Simulation summary

Q: What does PBEsol ΔSCF on r²SCAN geometries give for Hf on Cd's site in zinc-blende CdTe [F-43m] (charge +2, atom: Cd with 4 Te at 2.81 to 2.98 Å, 4.7 Å from the defect) (remark: such values missed their lab check, which had only other elements)?
A: The core-level Cd 3d binding-energy shift (relative to the perfect crystal) is 0.54 eV.

Q: What does PBEsol ΔSCF on r²SCAN geometries give for a missing phosphorus atom adjacent to gallium-site cadmium in cubic gallium(III) phosphide (charge +2, atom: Cd with 3 P at 2.45 Å, part of the defect) (remark: such values missed their lab check, which had only other elements; one k-point can split like atoms by about 0.3 eV)?
A: The core-level Cd 3d binding-energy shift (relative to Cd on Ga's site at charge -1) is 1.36 eV.